Relaxed structures from a DFT study of Mg on Hf's site next to Ti on Hf's site in HfZrO4 (Pc)

They can include metastable forms and reference structures, such as a clean host or a free molecule. Learned potentials proposed many of the starting structures, and made any amorphous part.

A periodic cell (Hf22MgO96TiZr24), relaxed in HSE06:
144
Lattice="-5.2703 -10.0914 5.0721 -5.2277 5.0457 -10.1443 5.2845 -5.0457 -10.1443" pbc="T T T"
Zr -0.109 -1.222 -17.68
O -1.363 0.235 -16.465
O -1.501 -5.004 -16.341
O -0.718 -2.146 -15.965
Mg 0.242 -3.817 -15.444
Ti -2.431 -6.333 -15.28
Hf -2.401 -1.162 -15.232
O -3.449 -5.102 -14.078
O -3.816 -0.159 -13.957
O -1.178 0.239 -13.946
O -0.631 -4.178 -13.644
O -1.815 -7.009 -13.546
O -4.455 -7.841 -13.447
O -4.509 -2.878 -13.386
O 0.375 -3.189 -13.262
O -1.97 -2.021 -13.348
Zr -2.706 -8.837 -12.697
Zr -0.021 -6.23 -12.66
Zr 2.531 -3.959 -12.658
Zr -2.771 1.191 -12.689
Zr -5.364 -6.245 -12.622
Zr -2.7 -3.768 -12.628
Zr -0.198 -1.121 -12.641
O -3.985 -10.202 -11.43
O -1.382 -9.894 -11.417
O -4.012 -5.185 -11.445
O -1.387 -4.89 -11.395
O 3.859 -4.89 -11.385
O -4.004 -0.175 -11.403
O -1.377 0.193 -11.407
O 1.252 -5.236 -11.344
O -3.331 -7.847 -10.921
O -0.698 -7.268 -10.923
O -5.953 -7.224 -10.866
O 1.899 -2.83 -10.923
O -5.953 -2.193 -10.877
O -0.735 -2.193 -10.873
O -3.334 2.217 -10.894
O -3.331 -2.837 -10.83
Hf -2.453 -11.279 -10.178
Hf -5.054 -8.915 -10.152
Hf 0.204 -8.932 -10.138
Hf 2.836 -6.261 -10.094
Hf -2.413 -6.213 -10.139
Hf -5.061 -3.857 -10.132
Hf 0.2 -3.856 -10.137
Hf -2.435 -1.151 -10.113
Hf -5.053 1.167 -10.122
O -3.868 -10.342 -8.873
O -1.205 -9.931 -8.876
O -3.801 -5.22 -8.894
O 1.463 -5.215 -8.858
O -6.43 -4.864 -8.867
O -1.163 -4.874 -8.868
O 4.111 -4.883 -8.857
O -3.8 -0.155 -8.878
O -1.153 0.17 -8.875
O -6.421 0.182 -8.802
O -2.045 -12.318 -8.363
O -4.518 -7.916 -8.36
O 0.731 -7.916 -8.36
O -1.895 -7.248 -8.355
O 0.738 -2.837 -8.369
O -7.167 -2.197 -8.352
O -4.514 2.211 -8.377
O 3.348 -7.253 -8.328
O -7.159 -7.213 -8.334
O -4.544 -2.862 -8.315
O -1.907 -2.176 -8.329
Zr -0.175 -11.282 -7.601
Zr -2.776 -8.929 -7.601
Zr -0.125 -6.251 -7.593
Zr -5.393 -6.238 -7.603
Zr -8.008 -3.863 -7.616
Zr -2.766 -3.859 -7.599
Zr 2.488 -3.862 -7.596
Zr -0.131 -1.177 -7.589
Zr -2.783 1.194 -7.57
Zr 2.487 -8.951 -7.545
Zr -5.393 -1.187 -7.519
O 1.148 -10.272 -6.362
O -4.057 -10.263 -6.32
O -1.442 -9.932 -6.321
O -9.292 -5.169 -6.317
O -4.024 -5.235 -6.343
O 1.23 -5.216 -6.331
O -6.666 -4.866 -6.327
O -1.398 -4.873 -6.327
O -3.993 -0.216 -6.342
O -1.38 0.209 -6.32
O -3.357 2.252 -5.872
O -0.73 -12.324 -5.826
O -3.335 -7.896 -5.812
O 1.904 -7.866 -5.823
O -0.7 -7.258 -5.799
O -5.955 -7.229 -5.793
O -3.34 -2.866 -5.789
O -8.574 -2.751 -5.789
O 1.91 -2.84 -5.808
O -6.007 -2.224 -5.778
O -0.713 -2.193 -5.819
Hf -2.439 -11.287 -5.062
Hf 0.241 -8.922 -5.053
Hf -7.702 -6.218 -5.053
Hf -2.432 -6.231 -5.073
Hf -5.059 -3.88 -5.073
Hf 0.175 -3.871 -5.071
Hf -2.453 -1.161 -5.08
Hf 0.175 -13.966 -5.034
Hf -5.056 -8.895 -5.044
O -3.765 -10.246 -3.795
O -1.08 -9.968 -3.793
O -9.019 -5.152 -3.801
O -3.815 -5.243 -3.809
O -1.192 -4.879 -3.796
O -6.439 -4.823 -3.795
O -1.162 0.159 -3.792
O -3.725 -0.29 -3.716
O -1.894 -12.298 -3.278
O -7.152 -7.217 -3.281
O -1.901 -7.243 -3.28
O -4.54 -2.896 -3.256
O 0.724 -2.849 -3.289
O -1.879 -2.22 -3.274
O -4.534 -7.907 -3.249
Zr -2.761 -8.896 -2.508
Zr -5.407 -6.216 -2.528
Zr -0.141 -6.228 -2.529
Zr -2.766 -3.872 -2.533
Zr -0.147 -1.199 -2.515
O -4.031 -5.235 -1.256
O -4.038 -10.269 -1.249
O -1.418 -9.909 -1.243
O -1.402 -4.861 -1.23
O -3.346 -7.897 -0.713
O -5.97 -7.218 -0.708
O -3.358 -2.852 -0.739
O -0.718 -2.198 -0.72
Hf -2.471 -11.263 0.014
Hf -5.088 -8.908 0.008
Hf -2.451 -6.22 0.025
O -3.821 -10.26 1.278
O -3.837 -5.231 1.269
O -4.587 -7.914 1.822

A periodic cell (Hf22MgO96TiZr24, charge -2), relaxed in HSE06:
144
Lattice="-5.2703 -10.0914 5.0721 -5.2277 5.0457 -10.1443 5.2845 -5.0457 -10.1443" pbc="T T T"
Zr -0.129 -1.225 -17.674
O -1.475 -4.978 -16.55
O -1.42 0.198 -16.455
O -0.706 -2.193 -15.956
Hf -2.415 -6.214 -15.199
Hf -2.383 -1.213 -15.211
Mg 0.217 -3.799 -15.087
O -1.207 -4.861 -13.961
O -3.789 -0.173 -13.951
O -3.818 -5.228 -13.95
O -1.143 0.17 -13.945
O -4.522 -7.894 -13.432
O -1.892 -7.237 -13.401
O -4.517 -2.866 -13.413
O -1.904 -2.161 -13.377
O 0.749 -2.879 -13.274
Zr -5.372 -6.23 -12.668
Zr -0.135 -6.184 -12.724
Zr -2.733 -3.881 -12.702
Zr 2.472 -3.87 -12.682
Zr -0.101 -1.21 -12.684
Zr -2.742 1.169 -12.683
Zr -2.763 -8.932 -12.641
O -4.109 -10.164 -11.479
O -4.005 -5.215 -11.401
O 1.24 -5.238 -11.386
O -1.371 -4.853 -11.403
O 3.872 -4.871 -11.4
O -4.006 -0.185 -11.407
O -1.379 0.195 -11.393
O -1.464 -9.991 -11.342
O -3.333 -7.867 -10.863
O -0.704 -7.253 -10.882
O -5.95 -7.233 -10.867
O -3.306 -2.856 -10.851
O -5.941 -2.192 -10.885
O -3.314 2.193 -10.881
O 1.955 -2.875 -10.819
O -0.679 -2.169 -10.831
Ti -2.362 -11.376 -10.09
Hf -5.055 -8.929 -10.149
Hf 0.178 -8.916 -10.128
Hf -2.417 -6.217 -10.144
Hf 2.828 -6.222 -10.135
Hf -5.045 -3.851 -10.126
Hf 0.205 -3.867 -10.141
Hf -2.422 -1.17 -10.137
Hf -5.048 1.177 -10.143
O -3.736 -10.316 -8.961
O -3.801 -5.227 -8.868
O 1.448 -5.224 -8.87
O -6.417 -4.881 -8.868
O -1.175 -4.86 -8.874
O 4.08 -4.873 -8.859
O -3.796 -0.164 -8.879
O -6.409 0.178 -8.89
O -1.178 0.184 -8.863
O -1.147 -9.903 -8.841
O -1.909 -12.264 -8.413
O 3.332 -7.239 -8.353
O -7.146 -2.2 -8.366
O -4.518 2.192 -8.357
O -4.528 -7.943 -8.325
O 0.706 -7.907 -8.34
O -7.153 -7.233 -8.342
O -1.913 -7.225 -8.342
O -4.537 -2.852 -8.324
O 0.711 -2.864 -8.323
O -1.913 -2.166 -8.322
Zr -0.136 -11.27 -7.606
Zr -2.754 -8.948 -7.647
Zr 2.498 -8.92 -7.586
Zr -5.384 -6.245 -7.598
Zr -0.141 -6.228 -7.601
Zr -8.012 -3.851 -7.593
Zr 2.487 -3.869 -7.599
Zr -2.78 -3.848 -7.594
Zr -0.145 -1.181 -7.592
Zr -2.789 1.191 -7.578
Zr -5.377 -1.127 -7.534
O -4.016 -10.281 -6.355
O 1.176 -10.266 -6.324
O -1.417 -9.914 -6.321
O -9.285 -5.237 -6.339
O -4.029 -5.227 -6.324
O 1.21 -5.222 -6.331
O -6.654 -4.871 -6.317
O -1.412 -4.857 -6.33
O -3.992 -0.12 -6.321
O -1.387 0.227 -6.315
O -0.723 -12.298 -5.816
O -3.336 -7.907 -5.795
O 1.898 -7.909 -5.791
O -5.953 -7.238 -5.798
O -0.716 -7.231 -5.796
O -8.6 -2.853 -5.814
O -3.342 -2.843 -5.79
O 1.911 -2.841 -5.793
O -5.958 -2.209 -5.778
O -0.718 -2.172 -5.793
O -3.239 2.425 -5.799
Hf 0.188 -13.978 -5.062
Hf -2.44 -11.276 -5.061
Hf -5.066 -8.92 -5.074
Hf 0.167 -8.915 -5.068
Hf -7.699 -6.226 -5.057
Hf -2.452 -6.225 -5.071
Hf 0.18 -3.861 -5.07
Hf -2.483 -1.129 -5.068
Hf -5.071 -3.874 -5.046
O -3.823 -10.269 -3.811
O -1.2 -9.914 -3.795
O -9.049 -5.208 -3.829
O -3.814 -5.23 -3.793
O -6.435 -4.869 -3.769
O -1.188 -4.87 -3.809
O -3.805 -0.209 -3.757
O -1.192 0.181 -3.802
O -1.924 -12.264 -3.251
O -4.552 -7.913 -3.254
O -7.16 -7.239 -3.279
O -1.917 -7.229 -3.272
O -4.55 -2.868 -3.259
O 0.713 -2.864 -3.268
O -1.918 -2.186 -3.268
Zr -2.783 -8.906 -2.53
Zr -5.433 -6.238 -2.491
Zr -0.146 -6.225 -2.542
Zr -2.792 -3.85 -2.522
Zr -0.161 -1.185 -2.532
O -4.034 -10.27 -1.261
O -1.411 -9.898 -1.25
O -4.06 -5.214 -1.252
O -1.411 -4.867 -1.266
O -3.349 -7.89 -0.73
O -5.954 -7.206 -0.658
O -3.348 -2.861 -0.712
O -0.723 -2.199 -0.734
Hf -2.447 -11.264 0.005
Hf -5.078 -8.915 0.016
Hf -2.439 -6.22 0.014
O -3.824 -10.264 1.265
O -3.816 -5.231 1.276
O -4.561 -7.917 1.812

A periodic cell (Hf22MgO96TiZr24, charge -3, net moment 1 μB), relaxed in HSE06:
144
Lattice="-5.2703 -10.0914 5.0721 -5.2277 5.0457 -10.1443 5.2845 -5.0457 -10.1443" pbc="T T T"
Zr -0.101 -1.172 -17.74
O -1.387 -4.865 -16.469
O -1.398 0.175 -16.48
O -0.7 -2.184 -15.939
Hf -2.407 -6.234 -15.196
Hf 0.224 -3.844 -15.209
Hf -2.427 -1.175 -15.218
O -1.177 0.183 -13.964
O -3.785 -5.223 -13.941
O -1.169 -4.866 -13.94
O -3.792 -0.192 -13.937
O -4.521 -7.912 -13.404
O -1.895 -7.224 -13.38
O -4.515 -2.872 -13.404
O 0.728 -2.893 -13.382
O -1.889 -2.182 -13.421
Zr -5.379 -6.239 -12.66
Zr -0.123 -6.225 -12.671
Zr -2.745 -3.86 -12.671
Zr 2.53 -3.875 -12.709
Zr -0.109 -1.174 -12.706
Zr -2.759 1.194 -12.677
Zr -2.742 -8.949 -12.641
O -4.066 -10.214 -11.454
O -1.39 -9.909 -11.368
O -3.999 -5.227 -11.4
O 1.257 -5.227 -11.402
O -1.375 -4.856 -11.396
O 3.885 -4.855 -11.41
O -4.011 -0.181 -11.393
O -1.377 0.181 -11.425
O -3.319 -7.884 -10.856
O -5.956 -7.236 -10.869
O -0.685 -7.228 -10.853
O -3.314 -2.849 -10.87
O -5.929 -2.181 -10.853
O -0.682 -2.189 -10.879
O -3.32 2.19 -10.872
O 1.955 -2.864 -10.847
Hf -5.047 -8.932 -10.15
Ti -2.328 -11.339 -10.062
Hf 0.17 -8.941 -10.142
Hf -2.419 -6.22 -10.133
Hf 2.837 -6.226 -10.147
Hf -5.051 -3.87 -10.139
Hf 0.214 -3.853 -10.135
Hf -2.412 -1.161 -10.128
Hf -5.053 1.187 -10.132
O -3.831 -10.294 -8.893
O -3.799 -5.217 -8.875
O 1.454 -5.23 -8.872
O -6.434 -4.867 -8.882
O -1.166 -4.875 -8.872
O 4.082 -4.864 -8.878
O -3.792 -0.172 -8.856
O -6.43 0.188 -8.867
O -1.15 0.17 -8.905
O -1.178 -9.895 -8.847
O -1.902 -2.207 -8.367
O -1.922 -12.238 -8.305
O -4.53 -7.915 -8.347
O 0.71 -7.922 -8.326
O -7.165 -7.227 -8.334
O -1.912 -7.227 -8.335
O 3.329 -7.223 -8.335
O -4.539 -2.866 -8.335
O 0.717 -2.868 -8.324
O -7.157 -2.178 -8.34
O -4.558 2.187 -8.341
Zr -0.142 -11.289 -7.601
Zr -2.77 -8.956 -7.647
Zr 2.485 -8.914 -7.605
Zr -5.401 -6.234 -7.612
Zr -0.147 -6.243 -7.599
Zr -8.059 -3.865 -7.619
Zr -2.764 -3.853 -7.59
Zr 2.476 -3.858 -7.596
Zr -5.397 -1.178 -7.596
Zr -0.131 -1.141 -7.563
Zr -2.76 1.214 -7.533
O -1.493 0.053 -6.415
O -4.017 -10.286 -6.346
O 1.229 -10.282 -6.322
O -1.405 -9.899 -6.313
O -9.286 -5.234 -6.325
O -4.039 -5.24 -6.332
O 1.215 -5.239 -6.327
O -6.65 -4.859 -6.331
O -1.414 -4.882 -6.324
O -4.075 -0.177 -6.312
O -0.697 -12.27 -5.758
O -3.329 -7.906 -5.822
O 1.914 -7.906 -5.792
O -5.966 -7.245 -5.825
O -0.698 -7.239 -5.783
O -3.346 -2.858 -5.803
O 1.93 -2.885 -5.767
O -5.959 -2.193 -5.778
O -0.712 -2.228 -5.788
O -3.365 2.203 -5.791
O -8.568 -2.876 -5.748
Hf 0.199 -13.959 -5.064
Hf -2.439 -11.264 -5.058
Hf -5.059 -8.917 -5.084
Hf 0.176 -8.931 -5.062
Hf -7.689 -6.216 -5.076
Hf -2.455 -6.242 -5.056
Hf 0.181 -3.876 -5.057
Hf -2.44 -1.164 -5.067
Hf -5.074 -3.895 -5.049
O -3.818 -10.262 -3.822
O -1.179 -9.93 -3.792
O -9.07 -5.231 -3.814
O -3.786 -5.195 -3.815
O -6.449 -4.884 -3.782
O -1.179 -4.877 -3.795
O -3.838 -0.193 -3.801
O -1.231 0.184 -3.824
O -4.537 -7.899 -3.318
O -7.19 -7.251 -3.32
O -1.907 -7.236 -3.263
O -4.554 -2.863 -3.257
O 0.699 -2.873 -3.259
O -1.916 -2.191 -3.262
O -1.929 -12.269 -3.247
Zr -0.155 -1.131 -2.585
Zr -2.829 -8.906 -2.48
Zr -0.155 -6.234 -2.522
Zr -2.783 -3.866 -2.524
Zr -5.462 -6.314 -2.419
O -3.986 -10.334 -1.282
O -4.047 -5.216 -1.258
O -1.417 -4.87 -1.255
O -1.386 -9.888 -1.25
O -3.346 -7.863 -0.766
O -6.048 -7.287 -0.785
O -3.358 -2.853 -0.714
O -0.724 -2.189 -0.724
Hf -2.492 -11.236 -0.009
Hf -2.474 -6.244 -0.002
Mg -5.063 -8.846 0.105
O -3.826 -10.301 1.299
O -3.836 -5.227 1.265
O -4.544 -7.898 1.92

A periodic cell (Hf22MgO96TiZr24), relaxed in DD-r2SCAN (20.5% exact exchange):
144
Lattice="-5.2573 -10.0683 5.0593 -5.2122 5.0342 -10.1186 5.2723 -5.0342 -10.1186" pbc="T T T"
Zr -0.106 -1.216 -17.635
O -1.352 0.237 -16.423
O -1.49 -4.985 -16.29
O -0.711 -2.141 -15.911
Mg 0.244 -3.813 -15.399
Ti -2.437 -6.313 -15.243
Hf -2.393 -1.159 -15.192
O -3.475 -5.109 -14.028
O -3.813 -0.167 -13.925
O -1.18 0.241 -13.914
O -0.648 -4.172 -13.62
O -1.823 -6.984 -13.502
O -4.452 -7.834 -13.405
O -4.509 -2.882 -13.341
O -1.974 -2.009 -13.302
O 0.362 -3.189 -13.219
Zr -2.7 -8.817 -12.664
Zr -2.762 1.187 -12.657
Zr -5.342 -6.22 -12.6
Zr -0.026 -6.213 -12.632
Zr 2.523 -3.95 -12.63
Zr -2.699 -3.762 -12.593
Zr -0.193 -1.12 -12.611
O -3.969 -10.18 -11.398
O -1.373 -9.868 -11.386
O -3.993 -5.177 -11.408
O -1.377 -4.873 -11.365
O 3.854 -4.873 -11.357
O -3.986 -0.178 -11.373
O -1.365 0.197 -11.378
O 1.255 -5.228 -11.319
O -3.32 -7.832 -10.88
O -0.696 -7.247 -10.883
O 1.893 -2.825 -10.889
O -3.323 2.208 -10.855
O -5.932 -7.202 -10.833
O -3.32 -2.834 -10.791
O -5.934 -2.182 -10.835
O -0.731 -2.183 -10.832
Hf -2.449 -11.251 -10.151
Hf -5.043 -8.893 -10.127
Hf 0.202 -8.912 -10.111
Hf -2.409 -6.194 -10.112
Hf 2.827 -6.243 -10.07
Hf 0.197 -3.85 -10.113
Hf -5.05 -3.849 -10.104
Hf -2.431 -1.144 -10.088
Hf -5.042 1.163 -10.097
O -3.863 -10.322 -8.854
O -1.209 -9.901 -8.855
O -3.8 -5.214 -8.87
O -3.802 -0.163 -8.857
O -1.162 0.179 -8.855
O 1.45 -5.209 -8.84
O -1.169 -4.853 -8.847
O 4.09 -4.863 -8.838
O -6.421 -4.846 -8.848
O -6.413 0.19 -8.781
O -2.045 -12.276 -8.33
O -4.514 -7.907 -8.329
O 0.72 -7.91 -8.324
O -7.147 -7.189 -8.307
O -1.899 -7.219 -8.324
O 3.33 -7.224 -8.296
O -4.541 -2.865 -8.282
O 0.728 -2.84 -8.34
O -7.157 -2.181 -8.32
O -1.911 -2.158 -8.299
O -4.51 2.196 -8.347
Zr -0.174 -11.256 -7.583
Zr -2.768 -8.908 -7.582
Zr -5.379 -6.221 -7.583
Zr -0.125 -6.233 -7.574
Zr -7.988 -3.856 -7.597
Zr 2.484 -3.852 -7.578
Zr -2.759 -3.85 -7.579
Zr -0.131 -1.172 -7.572
Zr -2.778 1.189 -7.551
Zr 2.482 -8.929 -7.522
Zr -5.382 -1.183 -7.499
O 1.158 -10.262 -6.334
O -4.038 -10.242 -6.304
O -1.427 -9.902 -6.303
O -9.262 -5.163 -6.3
O -4.007 -5.226 -6.324
O 1.234 -5.207 -6.315
O -6.643 -4.852 -6.311
O -1.388 -4.857 -6.31
O -3.977 -0.219 -6.326
O -1.369 0.211 -6.304
O -0.729 -12.291 -5.799
O -3.325 -7.88 -5.784
O 1.898 -7.853 -5.791
O -5.939 -7.209 -5.765
O -0.699 -7.235 -5.771
O -3.331 -2.861 -5.761
O -8.554 -2.753 -5.764
O 1.908 -2.837 -5.781
O -5.997 -2.217 -5.751
O -0.709 -2.185 -5.792
O -3.347 2.242 -5.843
Hf -2.436 -11.258 -5.051
Hf -2.43 -6.213 -5.059
Hf -5.05 -3.872 -5.06
Hf 0.173 -3.864 -5.059
Hf -2.448 -1.156 -5.068
Hf 0.17 -13.937 -5.024
Hf -5.047 -8.877 -5.032
Hf 0.233 -8.904 -5.042
Hf -7.686 -6.201 -5.04
O -3.769 -10.231 -3.789
O -1.097 -9.932 -3.786
O -9.009 -5.151 -3.79
O -3.816 -5.237 -3.8
O -1.199 -4.858 -3.789
O -6.433 -4.805 -3.789
O -1.168 0.166 -3.786
O -3.729 -0.286 -3.719
O -1.897 -12.256 -3.262
O -7.144 -7.191 -3.261
O -1.908 -7.213 -3.26
O 0.711 -2.854 -3.271
O -1.886 -2.201 -3.254
O -4.532 -7.9 -3.23
O -4.54 -2.898 -3.238
Zr -2.754 -8.879 -2.504
Zr -5.394 -6.201 -2.521
Zr -0.143 -6.211 -2.523
Zr -2.762 -3.864 -2.525
Zr -0.147 -1.194 -2.51
O -4.019 -10.249 -1.247
O -1.406 -9.88 -1.241
O -4.016 -5.225 -1.249
O -1.394 -4.845 -1.226
O -3.335 -7.883 -0.699
O -5.954 -7.198 -0.692
O -3.349 -2.849 -0.722
O -0.717 -2.189 -0.706
Hf -2.464 -11.235 0.01
Hf -5.075 -8.89 0.007
Hf -2.448 -6.203 0.026
O -3.821 -10.246 1.271
O -3.837 -5.226 1.268
O -4.584 -7.907 1.826

A periodic cell (Hf22MgO96TiZr24, charge -2), relaxed in DD-r2SCAN (20.5% exact exchange):
144
Lattice="-5.2573 -10.0683 5.0593 -5.2122 5.0342 -10.1186 5.2723 -5.0342 -10.1186" pbc="T T T"
Zr -0.118 -1.221 -17.63
O -1.458 -4.96 -16.505
O -1.393 0.203 -16.416
O -0.697 -2.185 -15.903
Hf -2.405 -6.195 -15.163
Hf -2.372 -1.208 -15.175
Mg 0.221 -3.794 -15.051
O -3.812 -5.226 -13.917
O -1.207 -4.843 -13.93
O -3.785 -0.182 -13.92
O -1.147 0.178 -13.913
O -4.517 -7.892 -13.382
O -1.893 -7.21 -13.357
O -4.512 -2.873 -13.368
O -1.907 -2.144 -13.332
O 0.736 -2.886 -13.227
Zr -0.13 -6.167 -12.694
Zr -2.722 -3.872 -12.672
Zr 2.471 -3.859 -12.653
Zr -0.099 -1.206 -12.652
Zr -2.732 1.164 -12.653
Zr -2.75 -8.912 -12.611
Zr -5.355 -6.216 -12.634
O -4.064 -10.167 -11.427
O -3.983 -5.208 -11.372
O 1.248 -5.231 -11.358
O 3.872 -4.856 -11.371
O -1.357 -4.838 -11.375
O -3.986 -0.19 -11.379
O -1.366 0.196 -11.365
O -1.445 -9.96 -11.317
O -3.319 -7.856 -10.822
O -5.927 -7.213 -10.824
O -0.697 -7.232 -10.841
O -3.293 -2.854 -10.811
O 1.955 -2.873 -10.778
O -5.922 -2.184 -10.846
O -0.673 -2.161 -10.789
O -3.301 2.182 -10.842
Ti -2.374 -11.337 -10.075
Hf -5.036 -8.914 -10.123
Hf 0.179 -8.899 -10.105
Hf -2.409 -6.2 -10.12
Hf 2.823 -6.207 -10.11
Hf 0.206 -3.861 -10.117
Hf -5.031 -3.846 -10.101
Hf -2.415 -1.166 -10.111
Hf -5.033 1.171 -10.12
O -3.738 -10.301 -8.93
O 1.438 -5.22 -8.851
O -1.179 -4.842 -8.855
O -3.794 -0.173 -8.86
O -6.401 0.186 -8.871
O -1.157 -9.873 -8.827
O -3.798 -5.223 -8.849
O -6.407 -4.862 -8.848
O 4.064 -4.857 -8.841
O -1.182 0.19 -8.843
O -1.916 -12.223 -8.383
O -4.524 -7.936 -8.294
O 0.698 -7.902 -8.308
O -7.142 -7.206 -8.309
O -1.915 -7.197 -8.309
O 3.319 -7.21 -8.32
O -4.531 -2.858 -8.294
O 0.704 -2.87 -8.29
O -7.134 -2.184 -8.335
O -1.915 -2.151 -8.29
O -4.512 2.175 -8.33
Zr -0.139 -11.244 -7.592
Zr -2.745 -8.927 -7.624
Zr 2.494 -8.901 -7.568
Zr -5.369 -6.229 -7.58
Zr -0.138 -6.214 -7.583
Zr 2.485 -3.863 -7.581
Zr -7.989 -3.844 -7.573
Zr -2.769 -3.842 -7.576
Zr -0.142 -1.177 -7.573
Zr -2.78 1.185 -7.558
Zr -5.362 -1.125 -7.518
O -3.997 -10.262 -6.334
O 1.182 -10.248 -6.309
O -1.403 -9.889 -6.306
O -9.251 -5.23 -6.319
O -4.009 -5.22 -6.308
O 1.222 -5.217 -6.316
O -6.627 -4.858 -6.301
O -1.396 -4.843 -6.314
O -3.971 -0.132 -6.307
O -1.374 0.228 -6.3
O -0.718 -12.267 -5.789
O -3.323 -7.894 -5.767
O 1.897 -7.896 -5.763
O -5.934 -7.219 -5.77
O -0.71 -7.212 -5.769
O -8.573 -2.852 -5.783
O -3.327 -2.844 -5.761
O 1.913 -2.841 -5.765
O -5.94 -2.202 -5.752
O -0.71 -2.165 -5.765
O -3.235 2.401 -5.769
Hf -5.054 -8.903 -5.06
Hf 0.168 -8.9 -5.056
Hf -2.445 -6.208 -5.058
Hf 0.182 -3.856 -5.059
Hf -2.475 -1.127 -5.056
Hf 0.187 -13.948 -5.049
Hf -2.433 -11.248 -5.048
Hf -7.679 -6.211 -5.045
Hf -5.057 -3.868 -5.035
O -3.821 -10.254 -3.802
O -1.204 -9.885 -3.788
O -9.036 -5.207 -3.814
O -3.812 -5.227 -3.786
O -6.426 -4.852 -3.764
O -1.193 -4.851 -3.803
O -3.801 -0.21 -3.756
O -1.195 0.188 -3.796
O -7.149 -7.213 -3.261
O -1.92 -7.202 -3.254
O 0.704 -2.87 -3.25
O -1.925 -12.226 -3.233
O -4.548 -7.908 -3.235
O -4.545 -2.871 -3.241
O -1.919 -2.17 -3.249
Zr -2.774 -8.888 -2.523
Zr -5.417 -6.224 -2.486
Zr -0.145 -6.211 -2.537
Zr -2.782 -3.843 -2.517
Zr -0.159 -1.18 -2.527
O -4.015 -10.25 -1.255
O -1.398 -4.853 -1.264
O -1.399 -9.874 -1.246
O -4.04 -5.208 -1.248
O -3.34 -7.875 -0.716
O -3.335 -2.86 -0.697
O -0.718 -2.191 -0.72
O -5.943 -7.185 -0.645
Hf -2.442 -11.237 0.006
Hf -5.068 -8.894 0.015
Hf -2.435 -6.202 0.013
O -3.822 -10.248 1.261
O -3.817 -5.227 1.269
O -4.559 -7.91 1.818
